First-principles data

Task: estimate the a learned potential, on a structure that it relaxed and DFT didn't result for Sr2PdO3 [Immm] (partner: Au(111)).
Answer: work of adhesion to Au(111) from a machine-learning potential (structure relaxed with the potential, not with DFT) 0.69 J/m²